DFT results

We ran PET-OMat-S (machine-learned potential) on NiPdPtCo (Pm) ((001)-plane biaxial strain: +1%) and found that its strain-induced change in total energy is 1.853 meV per atom and its average in-plane normal stress (+ tensile, − compressive) is 2.172 GPa.

We ran PBE+D3(BJ) on laitakarite (Bi₄Se₃) ((0001)-plane biaxial strain: +0.8%) and found that its strain-induced change in total energy is 0.839 meV per atom and its average in-plane normal stress (+ tensile, − compressive) is 0.549 GPa.